First-principles data

ωB97M-V//ωB97X-D3(BJ) gives gaseous PGMEA (name: 1-methoxy-2-propyl acetate) (remark: not checked against measurements; spin-contaminated; not a one-electron transition, so may not be a spectrum's first strong band; the ion is at best metastable) an anion vertical detachment energy (the anion is in loosely held pieces) of 4.06 eV.
CCSD(T)//ωB97X-D3(BJ) predicts that gaseous NOI (name: iodooxonitrogen) (remark: not checked against measurements; not a one-electron transition, so may not be a spectrum's first strong band) has an anion vertical detachment energy (the anion is in loosely held pieces) of 2.97 eV.
B2GP-PLYP-D3(BJ)//ωB97X-D3(BJ) predicts that gaseous MnO3Cl (name: chlorotrioxomanganese) (remark: not checked against measurements; spin-contaminated; an electronic state is unsure) has an anion vertical detachment energy of 4.08 eV.
PBE0-D3(BJ)//ωB97X-D3(BJ) gives gaseous ZrF (name: zirconium monofluoride) (remark: not checked against measurements) an anion vertical detachment energy of 1.02 eV.
ωB97M-V//ωB97X-D3(BJ) predicts that gaseous CH2Cl2 (name: dichloromethane) (remark: not checked against measurements; spin-contaminated) has an anion vertical detachment energy (the anion is in loosely held pieces) of 3.98 eV.
B2GP-PLYP-D3(BJ)//ωB97X-D3(BJ) predicts that gaseous Si(nBu)F3 (name: butyltrifluorosilane) (remark: not checked against measurements; the ion is at best metastable) has an anion vertical detachment energy of 1.63 eV.
B2GP-PLYP-D3(BJ)//ωB97X-D3(BJ) gives gaseous RuO3F (name: fluorotrioxoruthenium) (remark: not checked against measurements; the double hybrid and the other functionals disagree; spin-contaminated) an anion vertical detachment energy of 5.03 eV.
r²SCAN-D4//ωB97X-D3(BJ) predicts that gaseous CHF2CN (name: difluoroacetonitrile) (remark: not checked against measurements; the ion is at best metastable) has an anion vertical detachment energy (the anion is much stretched) of 2.49 eV.
ωB97M-V//ωB97X-D3(BJ) gives gaseous IrOBr (name: bromooxoiridium) (remark: not checked against measurements; a ground state's spin is unsure; spin-contaminated) an anion vertical detachment energy of 2.84 eV.
ωB97M-V//ωB97X-D3(BJ) predicts that gaseous Br2 (name: bromine) (remark: not checked against measurements; spin-contaminated) has an anion vertical detachment energy of 3.79 eV.
ωB97M-V//ωB97X-D3(BJ) gives gaseous Si(tBu)F3 (name: (tert-butyl)trifluorosilane) (remark: not checked against measurements; the ion is at best metastable) an anion vertical detachment energy of 1.51 eV.
ωB97M-V//ωB97X-D3(BJ) gives gaseous Ir(CO)(PH3) (name: carbonyl(phosphine)iridium) (remark: not checked against measurements; unsure, as CCSD(T) disagrees) an anion vertical detachment energy of 1.65 eV.
ωB97M-V//ωB97X-D3(BJ) gives gaseous BrF5 (name: bromine pentafluoride) (remark: not checked against measurements; unsure, as CCSD(T) disagrees) an anion vertical detachment energy of 5.78 eV.
B2GP-PLYP-D3(BJ)//ωB97X-D3(BJ) gives gaseous RhI3 (name: rhodium triiodide) (remark: not checked against measurements; a ground state's spin is unsure; not a one-electron transition, so may not be a spectrum's first strong band; probably a little low, as the bonds to iodine come out too short) an anion vertical detachment energy of 4.05 eV.
PBE0-D3(BJ)//ωB97X-D3(BJ) gives gaseous Mn(CO)4 (name: tetracarbonylmanganese) (remark: not checked against measurements; the double hybrid and the other functionals disagree) an anion vertical detachment energy of 2.59 eV.
B2GP-PLYP-D3(BJ)//ωB97X-D3(BJ) predicts that gaseous CoH (name: cobalt monohydride) (remark: not checked against measurements; a ground state's spin is unsure; spin-contaminated; an electronic state is unsure) has an anion vertical detachment energy of 0.79 eV.
CCSD(T)//ωB97X-D3(BJ) gives gaseous ZrCl (name: zirconium monochloride) (remark: not checked against measurements) an anion vertical detachment energy of 1.34 eV.
PBE0-D3(BJ)//ωB97X-D3(BJ) predicts that gaseous HfF2(NMe2)2 (name: bis(dimethylamido)difluorohafnium) (remark: not checked against measurements; the ion is at best metastable) has an anion vertical detachment energy of 1.23 eV.
ωB97M-V//ωB97X-D3(BJ) gives gaseous CoCl2(NH2) (name: amidodichlorocobalt) (remark: not checked against measurements; not a one-electron transition, so may not be a spectrum's first strong band) an anion vertical detachment energy of 3.91 eV.
CCSD(T)//ωB97X-D3(BJ) gives gaseous MnO2Cl (name: chlorodioxomanganese) (remark: not checked against measurements; a ground state's spin is unsure) an anion vertical detachment energy of 3.96 eV.
PBE0-D3(BJ)//ωB97X-D3(BJ) gives gaseous ZrI3 (name: zirconium triiodide) (remark: not checked against measurements; a ground state's spin is unsure; probably a little low, as the bonds to iodine come out too short) an anion vertical detachment energy of 1.92 eV.
B2GP-PLYP-D3(BJ)//ωB97X-D3(BJ) gives gaseous Ru(CO)(PF3) (name: carbonyl(trifluorophosphine)ruthenium) (remark: not checked against measurements) an anion vertical detachment energy of 2.67 eV.
B2GP-PLYP-D3(BJ)//ωB97X-D3(BJ) gives gaseous PtO(OH) (name: hydroxooxoplatinum) (remark: not checked against measurements) an anion vertical detachment energy of 3.43 eV.
ωB97M-V//ωB97X-D3(BJ) predicts that gaseous CHI (name: iodomethylene) (remark: not checked against measurements) has an anion vertical detachment energy of 1.87 eV.
r²SCAN-D4//ωB97X-D3(BJ) predicts that gaseous Ti(NH2)(NMe2) (name: amido(dimethylamido)titanium) (remark: not checked against measurements) has an anion vertical detachment energy of 0.26 eV.
CCSD(T)//ωB97X-D3(BJ) gives gaseous Si(vinyl)F3 (name: trifluoro(vinyl)silane) (remark: not checked against measurements; the ion is at best metastable) an anion vertical detachment energy of 0.21 eV.
B2GP-PLYP-D3(BJ)//ωB97X-D3(BJ) gives gaseous Ge2H4 (name: digermene) (remark: not checked against measurements; spin-contaminated) an anion vertical detachment energy of 1.94 eV.
ωB97M-V//ωB97X-D3(BJ) predicts that gaseous CHFBr2 (name: dibromofluoromethane) (remark: not checked against measurements; spin-contaminated) has an anion vertical detachment energy (the anion is in loosely held pieces) of 3.75 eV.
CCSD(T)//ωB97X-D3(BJ) predicts that gaseous RuI(CO) (name: carbonyliodoruthenium) (remark: not checked against measurements; probably a little low, as the bonds to iodine come out too short) has an anion vertical detachment energy of 2.80 eV.
B2GP-PLYP-D3(BJ)//ωB97X-D3(BJ) predicts that gaseous Mo(NtBu)Cl2 (name: (tert-butylimido)dichloromolybdenum) (remark: not checked against measurements; a ground state's spin is unsure; spin-contaminated) has an anion vertical detachment energy of 1.62 eV.
r²SCAN-D4//ωB97X-D3(BJ) predicts that gaseous Fe(C4H6)(CO)2 (name: (butadiene)dicarbonyliron) (remark: not checked against measurements) has an anion vertical detachment energy of 2.16 eV.
PBE0-D3(BJ)//ωB97X-D3(BJ) predicts that gaseous BCl2(NH2) (name: aminodichloroborane) (remark: not checked against measurements; the ion is at best metastable) has an anion vertical detachment energy of 0.80 eV.